DFT results

Task: estimate the r²SCAN+rVV10 result for the reaction C4H9S* → C4H8 + S* + H* at a full inhibitor layer of butanethiol (bound by BuSH + OH* → C4H9S* + H2O; 3.8 per nm²) on (-111) facet of monoclinic HfO2 bearing 2.3 terminal and 2.3 bridging hydroxyl (OH) groups per square nanometer (1.31 nm² surface unit cell).
Answer: H–O separation at the saddle point for the bond that forms 1.21 Å, S–C separation at the saddle point for the bond that breaks 2.63 Å, C–H separation at the saddle point for the bond that breaks 1.45 Å and lower bound on the magnitude of the imaginary vibrational frequency at the transition state 1195 cm⁻¹

Q: What does r²SCAN+rVV10 give for the reaction Mo(CO)6 → Mo(CO)5* + CO on α-cristobalite SiO2(101) with 4.9 single silanols per nm² (1.63 nm² cell) (remark: this method missed its lab check on barriers)?
A: The activation energy from the adsorbed state is 1.31 eV and the energy of the transition state with respect to the separated reactants is 0.76 eV.

Task: estimate the optB88-vdW//r²SCAN+rVV10 result for MoCl5 adsorbed on tungsten (110) surface with an ordered (2×1) oxygen adlayer in three-fold hollows at half-monolayer coverage (1.13 nm² surface unit cell) (remark: not checked against measurements).
Answer: molecular E_ads, negative for exothermic adsorption -1.98 eV

Task: estimate the r²SCAN+rVV10 result for bis(ethylcyclopentadienyl)ruthenium adsorbed on a full inhibitor layer of aniline (bound by aniline → C6H6N* + ½ H2; 3.3 per nm²), less one molecule per cell, on bare Ru(10-10) (0.92 nm² cell) (remark: not checked against measurements; crowded by its periodic images; r2SCAN+rVV10's magnetism here may be an artefact).
Answer: molecular E_ads, negative for exothermic adsorption -1.37 eV

Task: estimate the r²SCAN+rVV10 result for RuO4 adsorbed on clean copper (100) surface (1.01 nm² surface unit cell).
Answer: change in surface dipole moment per simulation cell upon adsorption (positive when its positive end faces outward) -0.37 e Å, ΔΦ_ads 0.60 eV, ZPE correction to the adsorption energy -0.05 eV and harmonic ΔS of adsorption at 250 °C and 1 bar -154 J/(mol K)

Q: What does RPBE//r²SCAN+rVV10 give for H2 adsorbed on a full inhibitor layer of trimethoxy(propyl)silane (bound by Si(nPr)(OMe)3 + H* → SiC5H13O2* + CH4O; 1.8 per nm²) on TiN(111) capped by 1 ML O in the next-layer N positions, with one in three O bearing H (1.62 nm² surface unit cell) (remark: r2SCAN+rVV10 missed its lab check on layers' densities and losses)?
A: The molecular E_ads, negative for exothermic adsorption is 0.12 eV.

Q: What does transition-state theory on r²SCAN+rVV10 give for the reaction N-H* + Ru(EtCp)2 → N-Ru(EtCp)* + EtCpH (Ru(EtCp)2 = bis(ethylcyclopentadienyl)ruthenium) at a full inhibitor layer of 1,2-ethanedithiol (bound by ethanedithiol + NH2* → C2H5S2* + NH3; 3.4 per nm²) on amorphous Si3N4 with 4.3×10¹⁴ cm⁻² NH2 and 4.3×10¹⁴ cm⁻² NH (10 Pa gas pressure, 1.16 nm² cell) (remark: not checked against measurements; an unconfirmed saddle; crowded by its periodic images; its edge-sharing tetrahedra may be unusually reactive; one patch of a glass that a learned potential made; the reference layer relaxed to a lower form; the slab has a lower form; with estimated vibrations)?
A: The log10 of the forward prefactor in s⁻¹ at 250 °C, with the adsorbed state as the initial state is 12.9 and the log10 k_fwd (k_fwd in s⁻¹, adsorbed reactant) at 250 °C is -19.2.

Q: What does optB88-vdW//r²SCAN+rVV10 give for the reaction RuCpEt(CO)2 → Ru(C5H5)(CO)2* + Et* (RuCpEt(CO)2 = dicarbonyl(cyclopentadienyl)(ethyl)ruthenium) on uncovered cubic TaN(100) in a distorted form (1.54 nm² surface unit cell) (remark: r2SCAN+rVV10 missed its lab check on barriers; a structure isn't fully relaxed; its electronic state is in doubt; the ideal slab's distortion is peculiar to this cell)?
A: The activation energy from the adsorbed state is 0.62 eV and the energy of the transition state with respect to the separated reactants is -2.04 eV.

Task: estimate the transition-state theory on rev-vdW-DF2//r²SCAN+rVV10 result for MoO2Cl2 adsorbed on a full inhibitor layer of butanethiol (bound by BuSH → C4H9S* + ½ H2; 6.5 per nm²), less one molecule per cell, on bare NiAl(110) (0.92 nm² cell) (remark: not checked against measurements; it binds more strongly between the inhibitors; the adsorbed precursor is ionized, so this holds only at about one per cell; the reference layer relaxed to a lower form; with estimated vibrations).
Answer: Arrhenius E_des for intact molecular desorption at 400 °C 0.60 eV, log10 of the molecular desorption rate constant in s⁻¹ at 250 °C 10.6, log10 of the molecular desorption rate constant in s⁻¹ at 400 °C 11.9 and log10 of the molecular desorption rate constant in s⁻¹ at 550 °C 12.7

Q: What does transition-state theory on r²SCAN+rVV10 give for the reaction MoOCl4 → MoOCl3* + Cl* (opening one of the surface's Si-Si bonds) on (110) face of silicon in which every outermost atom carries one hydrogen atom (10 Pa gas pressure, 1.25 nm² cell) (remark: this method missed its lab check on sticking probabilities; a higher saddle may lie on the way; a spin crossing wasn't calculated; an approximate top, which may be no true saddle; an electron probably moves on adsorption; its electronic state is in doubt)?
A: The log10 of the forward prefactor in s⁻¹ at 250 °C, with the adsorbed state as the initial state is 12.6 and the log10 k_fwd (k_fwd in s⁻¹, adsorbed reactant) at 250 °C is -3.6.

Task: estimate the transition-state theory on r²SCAN+rVV10 result for the reaction [C4H7O]* + Hf(NMe2)4 → NMe2* + [C4H7O]Hf(NMe2)3* (Hf(NMe2)4 = tetrakis(dimethylamido)hafnium) at a full inhibitor layer of butanal (bound by butanal → C4H7O* + ½ H2; 5.4 per nm²), less one molecule per cell, on clean platinum (111) surface (10 Pa gas pressure, 1.67 nm² cell) (remark: not checked against measurements; from a constrained structure, not a true saddle; the product can fall back, so it assumes a further step that takes 1 s; the reference layer relaxed to a lower form; with estimated vibrations).
Answer: common logarithm of the net per-site reaction rate in s⁻¹ at 150 °C, competition from other reactions ignored -18.0, common logarithm of the net per-site reaction rate in s⁻¹ at 250 °C, competition from other reactions ignored -18.1 and common logarithm of the net per-site reaction rate in s⁻¹ at 350 °C, competition from other reactions ignored -18.1

Q: What does transition-state theory on optB88-vdW//r²SCAN+rVV10 give for the reaction Mo(CO)6 → Mo(CO)5* + CO at a full inhibitor layer of octylphosphonic acid (bound by OctPO3H2 → OctPO3H2*; 4.5 per nm²) on a-Al2O3 with a surface OH coverage of 7.2 per nm² (10 Pa gas pressure, 1.11 nm² cell) (remark: not checked against measurements; a structure isn't fully relaxed; from a constrained structure, not a true saddle; one patch of a glass that a learned potential made; the reference layer relaxed to a lower form; the slab has a lower form; with estimated vibrations)?
A: The log10 k_fwd (k_fwd in s⁻¹, adsorbed reactant) at 250 °C is -54.9.